r²SCAN+rVV10 predicts that Cs4Pm3HoS8 in R-3m has a hole effective mass m_h* in the (001) plane of 0.70 m₀ and an effective mass of holes in the c direction of 4.2 m₀.
r²SCAN+rVV10 predicts that Ca4NBr5 in C2/m has a m*_h,b of 2.3 m₀ and an effective mass of holes in the c direction of 5.8 m₀.
r²SCAN+rVV10 gives Tl4Nb2O7 in P-3m1 a hole effective mass m_h* in the (001) plane of 0.65 m₀ and an effective mass of holes in the c direction of 0.90 m₀.
r²SCAN gives Li10N3At in P-6m2 a hole effective mass m_h* in the (001) plane of 1.6 m₀ and an effective mass of holes in the c direction of 3.1 m₀.
r²SCAN+rVV10 predicts that TlHgUCl6 in P-31c has a hole effective mass m_h* in the (001) plane of 11 m₀ and an effective mass of holes in the c direction of 2.0 m₀.
r²SCAN+rVV10 predicts that Li3PaBr8 in R-3m has a hole effective mass m_h* in the (001) plane of 6.3 m₀ and an effective mass of holes in the c direction of 1.7 m₀.
r²SCAN gives indium oxide in R3m a hole effective mass m_h* in the (001) plane of 2.7 m₀ and an effective mass of holes in the c direction of 2.3 m₀.
r²SCAN+rVV10 predicts that Rb3KAu2Bi2 in Pm has a m_h* at 9° from [101] of 1.3 m₀, a m*_h,b of 2.3 m₀ and a m_h* at 5° from [10−1] of 3.5 m₀.
r²SCAN predicts that CaNbF6 in C2/m has a m*_h,b of 18 m₀ and a m_h at 21° to the (001) plane normal of 18 m₀.
r²SCAN+rVV10 predicts that silver tellurite in C2/m has a m_h* (⊥ bc plane) of 1.0 m₀, a m*_h,b of 3.7 m₀ and an effective mass of holes in the c direction of 11 m₀.
r²SCAN predicts that Li3Sc3HfS8 in R-3m has a hole effective mass m_h* in the (001) plane of 0.63 m₀ and an effective mass of holes in the c direction of 1.3 m₀.
r²SCAN predicts that Ag9BS6 in P1 has a m_h* at 20° from [101] of 1.1 m₀, a m_h* at 20° from [111] of 1.9 m₀ and a m_h* at 7° from [11−1] of 2.7 m₀.
r²SCAN gives Bi2O3 in P42/nmc a hole effective mass m_h* in the (001) plane of 2.0 m₀ and an effective mass of holes in the c direction of 2.6 m₀.
r²SCAN gives Tm(SO4)(OH) in P21/c a hole effective mass at 4° from the a axis of 5.5 m₀, a m*_h,b of 6.3 m₀ and a m_h at 4° to the (001) plane normal of 15 m₀.
r²SCAN+rVV10 gives LiBa2UTe5 in Cmc21 a hole effective mass along a of 1.0 m₀, an effective mass of holes in the c direction of 1.4 m₀ and a m*_h,b of 1.4 m₀.
r²SCAN+U+rVV10 gives CsCuMnBr6 in P1 a m_h* at 7° from [101] of 3.3 m₀, a m_h* at 5° from [10−1] of 4.5 m₀ and a m_h* normal to the ac plane of 32 m₀.
r²SCAN+U predicts that Li3Ni2OsO6 in C2/m has a hole effective mass at 3° from the a axis of 3.8 m₀, a m*_h,b of 9.8 m₀ and a m_h at 3° to the (001) plane normal of 15 m₀.
r²SCAN gives MnSc2ZrS6 in R3 a hole effective mass m_h* in the (001) plane of 4.2 m₀ and an effective mass of holes in the c direction of 2.0 m₀.
r²SCAN+rVV10 predicts that zircosulfate (Zr(SO4)2·4H2O) has an effective mass of holes in the c direction of 5.6 m₀, a m*_h,b of 6.6 m₀ and a hole effective mass along a of 7.5 m₀.
r²SCAN+rVV10 gives ScAlSe3 in Pnma a m*_h,b of 0.27 m₀, a hole effective mass along a of 8.7 m₀ and an effective mass of holes in the c direction of 28 m₀.
r²SCAN+rVV10 predicts that CdOH in C2/m has a m*_h,b of 0.49 m₀, a m_h at 10° to the (001) plane normal of 0.76 m₀ and a hole effective mass at 10° from the a axis of 3.3 m₀.
r²SCAN gives PrEr3S6 in P21/m a m_h* at 3° from [10−1] of 0.35 m₀, a m*_h,b of 1.4 m₀ and a m_h* at 5° from [101] of 1.9 m₀.
r²SCAN+rVV10 predicts that Cs3Ge2Br7 in I4/mmm has a hole effective mass m_h* in the (001) plane of 0.10 m₀.
r²SCAN+rVV10 predicts that BaSrMgP2 in Cmc21 has an effective mass of holes in the c direction of 0.65 m₀, a hole effective mass along a of 0.66 m₀ and a m*_h,b of 1.4 m₀.
r²SCAN predicts that SrMg2O3 in Immm has a m*_h,b of 0.58 m₀, an effective mass of holes in the c direction of 1.9 m₀ and a hole effective mass along a of 2.2 m₀.
r²SCAN+U predicts that CeNbO4 in I41/a has a hole effective mass m_h* in the (001) plane of 21 m₀ and an effective mass of holes in the c direction of 21 m₀.
r²SCAN+rVV10 predicts that Sr8As5I in I-4 has a hole effective mass m_h* in the (001) plane of 0.79 m₀ and an effective mass of holes in the c direction of 0.96 m₀.
r²SCAN+rVV10 gives FrSb2S4 in P-1 a m_h* at 7° from [110] of 0.96 m₀, a m_h* at 9° from [1−1−1] of 1.4 m₀ and a m_h* at 8° from [1−11] of 2.7 m₀.
r²SCAN+U gives Rb3MnO3 in P21/c a m_h* at 4° from [101] of 19 m₀ and a m*_h,b of 24 m₀.
r²SCAN predicts that Li3RhNp2Se6 in C2/m has a hole effective mass at 17 degrees from the direction perpendicular to the bc plane of 1.4 m₀, a m*_h,b of 1.8 m₀ and a m_h* (17° from c) of 5.7 m₀.
r²SCAN+rVV10 predicts that Na2TlYCl6 in R-3 has a hole effective mass m_h* in the (001) plane of 2.8 m₀ and an effective mass of holes in the c direction of 8.4 m₀.
r²SCAN+U predicts that Ga4V2O9 in P-3c1 has a hole effective mass m_h* in the (001) plane of 3.9 m₀ and an effective mass of holes in the c direction of 4.8 m₀.